Calculated properties

## HPbOI (Pnma), Sb substituting for Pb, 12.5% Sb
r2SCAN results
net spin magnetic moment per cell: 1 μ_B
largest atomic spin magnetic moment: 0.181 μ_B

## SrZrPdTe3 (P21/m), Fe substituting for Pd, 1 in 4
r2SCAN results
remark: doubtful: the moment doesn't fit the electron count, so bands are partly filled on this k-mesh
net spin magnetic moment per cell: 2.779 μ_B
largest atomic spin magnetic moment: 2.997 μ_B

## chalcopyrite CuGaS2, Rh(Cu), 1 in 8
r²SCAN+rVV10 results
net spin magnetic moment per cell: 2 μ_B
largest atomic spin magnetic moment: 1.139 μ_B

## MoO3-II (P2_1/m, no. 11), P(Mo), 25% P
r²SCAN+rVV10 results
net spin magnetic moment per cell: 1 μ_B
largest atomic spin magnetic moment: 0.570 μ_B

## K3Na3Pt3SbTe5 (P1, no. 1), far pair
PBEsol results
remark: doubtful: the moment doesn't fit the electron count, so bands are partly filled on this k-mesh
net spin magnetic moment per cell: 1.623 μ_B
largest atomic spin magnetic moment: 0.181 μ_B

## Fe3Sn (P63/mmc), Si substituting for Sn, 1 in 6
HSE12s results
remark: doubtful: the cells may differ in a second way, such as a distortion that only some of them made, so their differences needn't come from the stated change
net spin magnetic moment per cell: 57.5 μ_B
largest atomic spin magnetic moment: 3.496 μ_B

## Ba6ZrS8 (Fm-3m, no. 225), P(S) (5-fold site), 1 in 16
PBEsol results
net spin magnetic moment per cell: 1 μ_B
largest atomic spin magnetic moment: 0.459 μ_B

## BaMgSiS4 (P21/m), Al substituting for Mg, 1 in 4
TASK results
net spin magnetic moment per cell: 1 μ_B
largest atomic spin magnetic moment: 0.290 μ_B